First-principles data

formula & symmetry & case & theory & remark & Debye temperature from elastic wave velocities [K] \\
\hline
Pt10PbGe & Pmmm & on the lattice of Pt10SnPb & GGA-PBEsol & - & 193.3 \\
ordered Al$_{0.625}$Ga$_{0.375}$Sb$_{0.5}$As$_{0.5}$ & Cm, monoclinic & - & GGA-PBEsol & - & 289.2 \\
La$_{4}$SnAsTe$_{2}$ & P2/m, monoclinic & - & r2SCAN meta-GGA & - & 234.6 \\
TaIr$_{5}$ & C2/m, monoclinic & in the TaPt$_{5}$ lattice & r2SCAN meta-GGA & - & 377.2 \\
Au$_{3}$VS$_{3}$Te & R3m, rhombohedral & - & r2SCAN meta-GGA & - & 168.5 \\
Zr$_{2}$O & P$\bar{3}$m1, trigonal & - & GGA-PBEsol & - & 473.9 \\
AsSb & C2/m, monoclinic & - & r2SCAN meta-GGA & - & 211.2 \\
ordered In$_{0.8}$Al$_{0.2}$As$_{0.4}$Sb$_{0.6}$ & Imm2, orthorhombic & - & PET-MAD-S 1.6 (machine-learned potential) & - & 225.6 \\
Al4B3P7 & Imm2 & - & PET-OMat-S (machine-learned potential) & - & 668.5 \\
TaPd$_{2}$Ni & I4/mmm, tetragonal & - & HSE06 hybrid DFT & - & 378.2 \\
Ba$_{2}$CoHgO$_{4}$ & P2/m, monoclinic & - & GGA-PBEsol & - & 193.4 \\
CrPt$_{2}$Cd & P4/mmm, tetragonal & - & SevenNet-l3i5 (machine-learned potential) & - & 271.1 \\
NbPt$_{2}$ & Fd$\bar{3}$m, cubic & - & GGA-PBEsol & - & 368.5 \\
Y$_{2}$Ga$_{3}$ & Cmcm, orthorhombic & - & r2SCAN meta-GGA & - & 367.4 \\
KNa4Cl5 & Immm & - & r2SCAN meta-GGA & - & 300.6 \\
TiW$_{5}$ & C2/m, monoclinic & - & GGA-PBEsol & - & 364.9 \\
VFeAu$_{4}$ & Cmmm, orthorhombic & - & r2SCAN meta-GGA & doubtful & 166.9 \\
NiAs-type NbS & - & starting from the NiAs-type structure & GGA-PBEsol & - & 539.2 \\
Mg$_{3}$CdPbSeTe$_{4}$ & Cm, monoclinic & - & GAM & - & 136.5 \\
Li$_{2}$Pb$_{2}$Se$_{3}$ & C2/m, monoclinic & - & optB88-vdW & - & 178.8 \\
Co$_{6}$Zn$_{3}$Al$_{2}$Ga & Cmmm, orthorhombic & - & GGA-PBEsol & - & 522.5 \\
Rb$_{2}$GeBr$_{4}$ & I4/mmm, tetragonal & - & GGA-PBEsol & - & 147.4 \\
Hf$_{3}$Ti$_{2}$In$_{3}$ & Immm, orthorhombic & - & HSE06 hybrid DFT & - & 284.0 \\
Ba$_{2}$PtCu & Amm2, orthorhombic & - & PET-OMAD-S (machine-learned potential) & - & 162.3 \\